Simulation summary

PET-OMat-S (machine-learned potential) gives Zr3NbN3 in Cmcm an enthalpy of formation of -1.47 eV atom⁻¹.
PET-OMat-S (machine-learned potential) predicts that V₆PdPtSi₃Ge in Pm, #6 has an enthalpy of formation of -0.39 eV atom⁻¹.
HSE06 predicts that rubidium manganese bromide (RbMnBr₃) in P6₃/mmc, #194 (remark: not the ground state) has an enthalpy of formation of -1.62 eV atom⁻¹.
rev-vdW-DF2 gives ReHf₂S₃Se₂Te in Cm, #8 an enthalpy of formation of -0.99 eV atom⁻¹.
r2SCAN predicts that Cu₃CaGe₄O₁₂ in Im-3, #204 has an enthalpy of formation of -1.65 eV atom⁻¹.
OFR2 gives Zr₄AsN₂S in P-6m2, #187 (remark: doubtful: it includes the strain energy of another functional's geometry) an enthalpy of formation of -1.69 eV atom⁻¹.
MACE-MPA-0 (machine-learned potential) predicts that YNiAl2 in Cmmm has an enthalpy of formation of -0.59 eV atom⁻¹.
MS-B86bl gives TaHfSe₂Te₂ in C2/m, #12 (remark: doubtful: it includes the strain energy of another functional's geometry) an enthalpy of formation of -0.75 eV atom⁻¹.
r2SCAN predicts that MgTiO3 in P-1 has an enthalpy of formation of -3.11 eV atom⁻¹. When MgTiO3 (R-3) is measured, the formation enthalpy is -1576.2 kJ/mol, or -3.2672 eV/atom.
LDA predicts that Ni₂Ti₃Si₄ in C2/m, #12 (remark: doubtful: it includes the strain energy of another functional's geometry) has an enthalpy of formation of -0.77 eV atom⁻¹.
SOGGA gives Al₆CoGe₂ in P-62m, #189 (remark: doubtful: it includes the strain energy of another functional's geometry) an enthalpy of formation of -0.19 eV atom⁻¹.
HSE06 gives SrCa3Pt in Pm-3m an enthalpy of formation of -0.46 eV atom⁻¹.